DFT results

With r²SCAN+rVV10, we obtain for Ba2YGaTe5 in Cmc21 an elastic tensor component C44 of 11.1 GPa, an elastic tensor component C55 of 31.6 GPa and an elastic tensor component C66 of 20.4 GPa. With DFT (r2SCAN), we obtain for trigonal PuScBaO6 in P-31c a me* of 24.00 m_0. With r²SCAN+rVV10, we obtain for rhombohedral Ca2Mg(NO3)6·12H2O in R-3 an electron effective mass along c of 19 m_0. With DFT (r2SCAN), we obtain for rhombohedral ZnRh3Y2 in R-3m a bulk modulus K of 139 GPa. Calculations on tetragonal Ga3ZnCa in I-4m2 with DFT (r2SCAN) yield a G of 45.1 GPa, a Young's modulus (Y) of 110 GPa, a Poisson's ratio σ of 0.22, a density of 5.49 g/cm³, an inverse volume compressibility of 65.1 GPa and a universal elastic anisotropy (AU) of 0.12. Calculations on 4H-barium ruthenate with DFT (r2SCAN) yield a ρλ product along the least favorable axis of 92.9 ×10⁻¹⁶ Ω m². With DFT (r2SCAN), we obtain for orthorhombic AlAu2La in Pnma a La 5d PDOS per atom integrated over occupied states of 2.2, a normalized first moment of the occupied La 5d projected density of states about EF of -2.67 eV, a La 4f PDOS per atom integrated over occupied states of 0.2, a normalized first moment of the occupied La 4f projected density of states about EF of -2.33 eV, an Au 5d PDOS per atom integrated over occupied states of 9.6 and a normalized first moment of the occupied Au 5d projected density of states about EF of -5.06 eV. Calculations on tetragonal CaAgCs2F6 in P4/mmm with DFT (r2SCAN) yield an electric field gradient (EFG) Vzz at calcium nuclei of 1.49 ×10²¹ V/m², a Ca-site field-gradient asymmetry parameter of 0.00, a magnitude of CQ(Ca) of 1.47 MHz and a highest ν_NQR(Ca) of 0.315 MHz. With DFT (r2SCAN), we obtain for tetragonal Sr3BO5 in I4/mcm an electric field gradient (EFG) Vzz at boron nuclei of -0.13 ×10²¹ V/m², a B-site field-gradient asymmetry parameter of 0.00, a magnitude of CQ(B) of 0.131 MHz and a highest ν_NQR(B) of 0.066 MHz. With r²SCAN+rVV10, we obtain for ZnIn2SnSb4 in I-42m a theoretical smallest direct band-gap energy Eg,dir of 0.11 eV and a theoretical band-gap energy (incl. SOC) of 0.00 eV. Calculations on rhombohedral SnPd6Sr2P in R-3m with DFT (r2SCAN) (remark: metallic, and in good metals electrons carry most of the heat) yield a ratio of bulk modulus to shear modulus of 4.20, a speed of longitudinal sound waves of 4.00 km s⁻¹, a sound velocity vT (shear mode) of 1.70 km s⁻¹, a mean sound speed of 1.92 km s⁻¹, a Debye temperature of 206 K and a theoretical minimum κL of 0.53 W/(m K). Calculations on 1T-palladium disulfide with r²SCAN+rVV10 yield a ρλ product along the least favorable axis of 34.8 ×10⁻¹⁶ Ω m². Calculations on triclinic C19H15NO2 in P-1 with r²SCAN+rVV10 yield a theoretical smallest direct band-gap energy Eg,dir of 2.07 eV. With DFT (r2SCAN), we obtain for tetragonal Ru3MoV2 in P4/mmm an interband contribution to ε2 at 0.5 eV of 83, an interband contribution to ε2 at 0.75 eV of 67, an interband contribution to ε2 at 1 eV of 62, an interband contribution to ε2 at 1.25 eV of 55, an interband contribution to ε2 at 1.5 eV of 46 and an interband contribution to ε2 at 2 eV of 41. With DFT (r2SCAN), we obtain for orthorhombic In6YLa5 in Immm an electric field gradient (EFG) Vzz at yttrium nuclei of -1.33 ×10²¹ V/m² and an Y-site field-gradient asymmetry parameter of 0.05. Calculations on tetragonal GaRh2Mg in P4/mmm with DFT (r2SCAN) yield an absorption cross section per unit volume of a small sphere in water from 400 to 700 nm of 18 μm²/μm³ and an absorption cross section per unit volume of a small sphere in water from 700 to 1350 nm of 7.7 μm²/μm³.